powellite (CaMoO4), under uniaxial strain of +3% in the [110] direction, other dimensions fixed by PET-OMAD-S (machine-learned potential) -> energy relative to the unstrained cell 4.570 meV/atom, uniaxial stress, positive in tension 3.603 GPa
ScCd2 (space group P6/mmm, No. 191), with the lattice vectors of YCd2 by DFT-PBEsol -> density of states within about 0.2 eV of the Fermi level 0.886 states/eV per atom, mean Fermi velocity 4.336 10⁵ m/s, Drude plasma energy (mean over directions) 5.011 eV, Drude plasma energy (in the basal plane) 4.452 eV, Drude plasma energy (along c) 5.975 eV, resistivity times mean free path, ρλ (mean over directions) 10.40 10⁻¹⁶ Ω m²
Cu2TeBr6 (space group R-3, No. 148), uniaxial strain ε = -2.4% along [1-100] by r2SCAN+D3(BJ) -> theoretical smallest direct gap 1.424 eV
Y4InGaN6 (space group P2/m, No. 10) by hybrid DFT (HSE06) -> theoretical band gap 2.10 eV
InAl4P5 (space group R3m) by DFT (r2SCAN) -> lattice constant a 3.927 Å, lattice constant c 48.19 Å, density 2.922 g/cm³, mean distance to the nearest neighbour 2.380 Å, shortest distance from In to its first shell of neighbours 2.480 Å, longest distance from In to its first shell of neighbours 2.550 Å
BaSrCa2Bi2O (space group I4mm, No. 107) by hybrid DFT (HSE06) -> theoretical band gap 1.17 eV
In2BNAs2 (space group P3m1) by DFT-PBEsol -> theoretical band gap 0.00 eV
Ta4CoSi (space group I422, No. 97), uniaxial strain ε = -0.8% along [110] by DFT (r2SCAN) (remark: without LO-TO splitting) -> top optical phonon 439 cm-1